r²SCAN predicts that an O atom (bonded to 3 In and 1 Zn; 3.10 Å from the defect) at an O vacancy holding two H (charge +2; as one H on metal and a hydroxyl; the missing O was bonded to 1 In and 3 Zn; nearest metals Zn at 1.9 Å, Zn at 1.9 Å, In at 2.4 Å, Zn at 2.5 Å and Zn at 3.0 Å) in amorphous In-Zn mixed oxide with a molar In-to-Zn ratio of 1:3 (remark: not checked against measurements; a learned potential made the glass; without the cell's charged background, about 0.2 eV higher per unit of positive charge; with the core hole its sign may differ) has an initial-state O 1s binding-energy shift (relative to its element's mean in the defect-free film) of 0.18 eV and an initial-state O 1s binding-energy shift (relative to the same atom without the defect) of 0.13 eV. HSE06 on r2SCAN geometries predicts that an extra Sr atom in fluorosilicate glass (SiOF) with 7% F (charge +2, mean over cells) (remark: not checked against measurements; the glass is a bond-switching model) has a barrier to migrate 10 Å from its lowest site of 0.89 eV.